Computed values

PBE0-D3(BJ)//ωB97X-D3(BJ) run on gaseous Hf(NMe2)3, name: tris(dimethylamido)hafnium (remark: not checked against measurements; more diffuse functions might bind the anion more) finished: adiabatic electron affinity (AEA) = 0.10 eV, anion VDE = 0.13 eV
ωB97M-V//r²SCAN+rVV10 run on bare monoclinic ZrO2(-111), etch step *ZrF + HF(g) → *ZrF-F + H (on 1 O) (HF splitting its H-F bond; once the site has reacted with 1 HF), 1.33 nm² cell (remark: not checked against measurements; a higher saddle may lie on the way; the saddle covers only a later part of the step) finished: reaction barrier with respect to the path's starting point = 0.06 eV, energy of the TS referenced to the separated reactants = -1.45 eV, overall barrier height, max(Ej − Ei) for state j after state i = 0.06 eV
PBEsol ΔSCF on r²SCAN+rVV10 geometries run on pristine Mo(110), surface Mo atom (bonded to H and 10 Mo, and to 2 C of the adsorbate; 0.1 Å above the adsorbate-free surface's top heavy atom) beside intact adsorbed acetylacetone (enol), coverage 0.89 per nm² (remark: its lab check passed, but had no case like this) finished: Mo 3d5/2 binding energy (referenced to the Fermi level, calibrated to one measured line) = 227.79 eV, Mo 3d5/2 chemical shift referenced to the substrate's own Mo 3d5/2 line = -0.11 eV
RPBE run on 6-atom Sb cluster on TiN(111) terminated by a complete NH layer at the positions of the next N layer, lowest form found, unreacted with the surface (remark: the same calculation in r2SCAN+rVV10 missed its lab check; an idealized termination) finished: cluster binding energy per atom vs. separated adatoms on the surface (positive = bound) = 1.93 eV, E_detach (one atom to an isolated adatom) = 2.29 eV, binding energy per atom relative to free atoms (positive = bound) = 2.07 eV, fragmentation energy into adsorbed clusters of 4 and 2 atoms = 0.92 eV, fragmentation energy into adsorbed clusters of 3 and 3 atoms = 2.04 eV
r²SCAN run on amorphous InGaZnO4, O atom (bonded to 1 Ga and 2 Zn; 1.85 Å from the defect) at interstitial H (charge +1; as a hydroxyl; nearest metals Ga at 2.3 Å, Ga at 2.4 Å, Zn at 2.6 Å, Zn at 2.6 Å and Ga at 2.9 Å) (remark: not checked against measurements; a learned potential made the glass; without the cell's charged background, about 0.2 eV higher per unit of positive charge; with the core hole its sign may differ) finished: initial-state O 1s core-level shift (CLS) from the mean O binding energy in the defect-free film = -0.49 eV, initial-state contribution to the O 1s binding energy shift, referenced to the same atom with no defect present = 0.08 eV
HSE06 run on Ni3Sn-type lanthanum trialuminide, r2SCAN structure finished: product of bulk resistivity and electron mean free path for current along a, with constant mean free path = 38.3 ×10⁻¹⁶ Ω m², product of bulk resistivity and electron mean free path for current along c, with constant mean free path = 12.7 ×10⁻¹⁶ Ω m², ρ0λ from the directionally averaged conductivity in the constant-mean-free-path approximation = 22.9 ×10⁻¹⁶ Ω m²
rev-vdW-DF2//r²SCAN+rVV10 run on bare Ru(0001), tricarbonyl(2,3-dimethylbutadiene)ruthenium adsorbed on a full inhibitor layer of bis(dimethylamino)dimethylsilane (bound by SiMe2(NMe2)2 → SiC6H17N2* + ½ H2; 1.9 per nm²), 1.57 nm² cell (remark: not checked against measurements) finished: ΔE_ads for the molecularly adsorbed state (negative = stable) = -0.44 eV
ωB97M(2) with measured sublimation enthalpies and rev-vdW-DF2's formation energy of the solid run on the reaction 2 Ru(CO)5(g) + Si3H8(g) → Ru2Si3(s) + 10 CO(g) + 4 H2(g) (remark: the same calculation in ωB97M-V missed its lab check) finished: 298 K reaction enthalpy = 0.72 eV